HSEsol run on ordered Cd0.5Hg0.5Te(11-20) slab [P3m1], 6.9 Å thin film finished: electron affinity χ = 3.8 eV
r2SCAN+rVV10 run on ordered W0.5Mo0.5SSe [Pm], 2D sheet, 1 ML (remark: doubtful) finished: electron affinity χ = 4.4 eV
MS2 run on GaAlNP(11-20) slab [P3m1], 5.2 Å thin film finished: IP = 5.5 eV
DFT (PBEsol) run on MgPb3 [P-6m2], (11-20) surface, 5.3 Å film finished: work function = 3.9 eV
DFT (PBEsol) run on ordered W0.5Mo0.5Si2 [C2/m] (remark: without LO-TO splitting) finished: highest Γ-point phonon frequency = 440 cm-1
vdW-DF2 run on SnGe2Te3 [Cm], bismuth-for-tin substitution (Bi(Sn)), 1 in every 4 substituted (remark: doubtful: it includes the strain energy of another functional's geometry) finished: ΔE_sub = 1.2 eV
r2SCAN+D3(BJ) run on Ti2Te2P [R-3m], sheet, 3 layers finished: near-Fermi-level density of states (DOS, window half-width ≈ 0.2 eV) = 0.397 states/eV per atom
RPBE run on HfZrSeS3O2, 2D sheet, in-plane strain εxx = εyy = -2% (remark: doubtful) finished: IP = 5.0 eV
DFT-LDA run on Ga2Ge2O7(001) slab [C2/c], 9.3 Å thin film (remark: doubtful: it includes the strain energy of another functional's geometry) finished: E_surf = 1.1 J/m2
r2SCAN meta-GGA run on ordered Sn0.2Ge0.8Se0.2Te0.8 [Cm], neutral tin antisite on the germanium site (Sn(Ge)) (site 2 of 4), 30-atom cell, μi = μi(pure element) (remark: doubtful: it includes the strain energy of another functional's geometry) finished: formation energy E_f = -0.3 eV
MACE-MPA-0 (machine-learned potential) run on CePrH6 [P4/mmm] finished: atomic volume = 10 Å^3/atom
r2SCAN+D3(BJ) run on InS [P-6m2], 2D sheet, 4-layer finished: IP = 6.1 eV